Simulation summary

We ran PBE0-D3(BJ)/SMD//B3LYP-D4 with 12 explicit outer waters on the monoanion/dianion couple of [TiCl₅(H₂O)] in water (remark: the method's mean absolute error on like measurements is 0.19 V) and found that its standard-state reduction potential referenced to SHE is 0.41 V.

When the monoanion/dianion couple of [TiF₅(H₂O)] in water is calculated with PBE0-D3(BJ)/SMD//B3LYP-D4 with no outer waters and a literature proton hydration energy (remark: the same calculation in ωB97M-V/SMD missed its lab check; the method's mean absolute error on like measurements is 0.38 V), the standard-state reduction potential referenced to SHE is -1.27 V.

We ran ωB97M-V/SMD//B3LYP-D4 with no outer waters on aqueous [WO₂Cl(OH)₂(H₂O)]⁻ + H⁺ + e⁻ → [WOCl(OH)₃(H₂O)]⁻ (remark: this method missed its lab check; the method's mean absolute error on like measurements is 0.49 V) and found that its standard-state reduction potential referenced to SHE is -0.37 V.

We ran ωB97M-V/SMD//B3LYP-D4 with no outer waters on the aqueous half-reaction [TiOCl3(OH)]²⁻ + H2O + H⁺ + e⁻ ⇌ [TiCl3(OH)2(H2O)]²⁻ (remark: this method missed its lab check; the method's mean absolute error on like measurements is 0.49 V) and found that its standard-state reduction potential referenced to SHE is -0.18 V.

We ran ωB97M-V/SMD//B3LYP-D4 with no outer waters on the aqueous half-reaction [WOF5]⁻ + H⁺ + e⁻ ⇌ [WF5(OH)]⁻ (remark: this method missed its lab check; the method's mean absolute error on like measurements is 0.49 V) and found that its standard-state reduction potential referenced to SHE is -0.44 V.

We ran ωB97M-V/SMD//B3LYP-D4 with no outer waters on the aqueous half-reaction [WOF2(OH)(H2O)2] + H⁺ + e⁻ ⇌ [WF2(OH)2(H2O)2] (remark: this method missed its lab check; the method's mean absolute error on like measurements is 0.49 V) and found that its standard-state reduction potential referenced to SHE is -0.72 V.

When aqueous [MoOF(OH)₃(H₂O)]⁻ + H⁺ + e⁻ → [MoF(OH)₄(H₂O)]⁻ is calculated with r²SCAN-D4/SMD//B3LYP-D4 with no outer waters (remark: the same calculation in ωB97M-V/SMD missed its lab check; the method's mean absolute error on like measurements is 0.26 V), the standard-state reduction potential referenced to SHE is -0.85 V.

We ran PBE0-D3(BJ)/SMD//B3LYP-D4 with 12 explicit outer waters on the aqueous half-reaction [VOF2(H2O)3] + H⁺ + e⁻ ⇌ [VF2(OH)(H2O)3] (remark: the method's mean absolute error on like measurements is 0.19 V) and found that its standard-state reduction potential referenced to SHE is 0.55 V.